Simulation summary

Compound; Symmetry; System; Functional; Remark; Substitution energy [eV]
Au7Zn; Fm-3m; Ag substituting for Zn, 1 in 4; PET-MAD-S 1.6 (machine-learned potential); -; 0.23
Ga7Te10; R32; Sb_{Te} defect (site 1 of 5), 1 in 20; PET-MAD-S 1.6 (machine-learned potential); -; 1.03
6H-ZnS; P63mc; Be_{Zn} defect (site 2 of 3), 1 in 18; PBEsol; -; -0.40
Y2Sn3Sb; I41/amd; Al substituting for Sn (12-fold site), 1 in 12; MACE-MPA-0 (machine-learned potential); -; 0.60
CaNb6Sn6; P6/mmm; Pb substituting for Sn (site 2 of 3), 1 in 18; MACE-MPA-0 (machine-learned potential); -; 0.79
Ni2In-type CoMnGe; -; Bi_{Mn} defect, 1 in 12; r2SCAN; -; 3.90
MgCu2SnTe4; I-42m; In substituting for Sn, 1 in 4; MACE-MPA-0+D3(BJ) (machine-learned potential); -; -0.13
infinite-layer CuCaO2; -; Ru_{Cu} defect, 1 in 8; HSE06; doubtful: it includes the strain energy of another functional's geometry; -2.39
Ga7P6As; R3; Sn_{Ga} defect (site 3 of 3), 1 in 14; r2SCAN+D3(BJ); -; 2.14
PtCu3; Pm-3m; Ru substituting for Pt, 1 in 8; PET-OMat-S (machine-learned potential); -; 1.79
Ni3Pt2Y; P6/mmm; Dy_{Y} defect, 1 in 6; PBEsol; -; 0.23
B5N4As; Imm2; Ge_{B} defect (next to 3 N), 1 in 25; AM05; doubtful: it includes the strain energy of another functional's geometry; 5.07